Simulation summary

hexagonal MoW3Te8 (P-6m2, No. 187) / PET-OMat-S (machine-learned potential) (remark: doubtful: it includes the strain energy of another functional's geometry) / formation energy: -0.12 eV/atom
Ti3WIrCu5 (Amm2) / r²SCAN+rVV10 (remark: doubtful: it includes the strain energy of another functional's geometry) / formation energy: -0.09 eV/atom
orthorhombic SbScS2Te (Imm2, No. 44) / PET-OMAD-S (machine-learned potential) / formation energy: -0.69 eV/atom
monoclinic Nb3AsP2 (Cm, No. 8), Cm site ordering, fraction of unlike pairs = 50% / DFT (PBEsol) / formation energy: -0.99 eV/atom
trigonal PtRhCs4F12 (P-3m1, No. 164) / DFT (PBE) / formation energy: -2.21 eV/atom
trigonal silicon carbide (P3m1, No. 156) / DFT-LDA / formation energy: 0.47 eV/atom; vs expt.: SiC (phase not stated): formation enthalpy = -65.3 kJ/mol (298 K)
tetragonal Co2MgNa3F9 (P4/mmm, No. 123) / PBE+U / formation energy: -2.84 eV/atom
tetragonal Sn2Zr2SrBa3O12 (I4mm, No. 107) / r2SCAN meta-GGA (remark: doubtful: it includes the strain energy of another functional's geometry) / formation energy: -3.04 eV/atom
Ge2HfSiO6 (P4/mmm) / DFT (PBE) / formation energy: -1.90 eV/atom
tetragonal Al3Mo (P4/mmm, No. 123) / PET-OMat-S (machine-learned potential) / formation energy: -0.02 eV/atom
cubic Al4FeHgS8 (F-43m, No. 216) / DFT (PBE) (remark: doubtful: it includes the strain energy of another functional's geometry) / formation energy: -0.99 eV/atom
orthorhombic Nb7ZrN8 (Pmmm, No. 47) / BLYP (remark: doubtful: it includes the strain energy of another functional's geometry) / formation energy: -0.94 eV/atom
monoclinic TaLi5O5 (C2/m, No. 12) / DFT (PBE) / formation energy: -2.37 eV/atom
tetragonal Ni9CoFeMn (P4mm, No. 99) / DFT (PBEsol) / formation energy: -0.05 eV/atom
trigonal Ge2Ga2O5 (P-3m1, No. 164) / rev-vdW-DF2 / formation energy: -1.34 eV/atom
hexagonal AlW3C2 (P63/mmc, No. 194) / DFT (PBE) / formation energy: 0.11 eV/atom